crystal & symmetry & method & remark & result \\
\hline
Cs2CdZn2O4 & C2/m & DFT (PBEsol) & - & maximum phonon frequency at Γ (simulation cell) 455.8 cm⁻¹ \\
Cu6AsN & Fm-3m & hybrid DFT (HSE06) & - & maximum phonon frequency at Γ (simulation cell) 609.9 cm⁻¹ \\
Fr2Na3Cl5 & C2/m & DFT (PBEsol) & - & maximum phonon frequency at Γ (simulation cell) 195.5 cm⁻¹ \\
AgZn2Al3 & P2/m & PET-OMAD-S (machine-learned potential) & doubtful & maximum phonon frequency at Γ (simulation cell) 301.4 cm⁻¹ \\
Sr4PbTe4Se & Cm & DFT (PBEsol) & - & maximum phonon frequency at Γ (simulation cell) 139.7 cm⁻¹; ΔE_mix vs. I4/m Sr4PbSe5 and I4/m Sr4PbTe5 11.38 meV per atom \\
MoW3S4Se4 & P1 & rVV10 & - & maximum phonon frequency at Γ (simulation cell) 399.9 cm⁻¹; ΔE_mix vs. Cm MoSSe and Cm WSSe -1.78 meV per atom \\
Ni3Ag & Pmm2 & EAM (force field) & - & maximum phonon frequency at Γ (simulation cell) 277.2 cm⁻¹ \\
RbKIn2PbSn & Imm2 & DFT (PBEsol) & - & maximum phonon frequency at Γ (simulation cell) 136.1 cm⁻¹; ΔE_mix vs. P4mm Rb2In2PbSn and P4mm K2In2PbSn 1.321 meV per atom \\
RbK2WS4 & I-42m & PET-MAD-S 1.6 (machine-learned potential) & - & maximum phonon frequency at Γ (simulation cell) 420.7 cm⁻¹ \\
K2Cd2OSe2 & C2/m & hybrid DFT (HSE06) & - & maximum phonon frequency at Γ (simulation cell) 579.1 cm⁻¹ \\
Ba3SrHf2SeS7 & P1 & DFT (r2SCAN) & - & maximum phonon frequency at Γ (simulation cell) 386.1 cm⁻¹; ΔE_mix vs. C2 Ba3SrHf2S8 and C2 Ba3SrHf2Se8 8.619 meV per atom \\
MgV2S2O4 & C2/m & DFT (r2SCAN) & - & maximum phonon frequency at Γ (simulation cell) 878.8 cm⁻¹; ΔE_mix vs. C2/m MgV2O6 and C2/m MgV2S6 10.66 meV per atom \\
Sn3Si2Ge & Cm & DFT-LDA & - & maximum phonon frequency at Γ (simulation cell) 387.9 cm⁻¹ \\
W2Se5O & I4/mmm & hybrid DFT (HSE06) & - & maximum phonon frequency at Γ (simulation cell) 550.1 cm⁻¹ \\
silver bromide & P4_2/mnm & DFT (PBEsol) & - & maximum phonon frequency at Γ (simulation cell) 154.6 cm⁻¹ \\
MgBe2S3 & Cc & DFT (r2SCAN) & - & maximum phonon frequency at Γ (simulation cell) 559.6 cm⁻¹ \\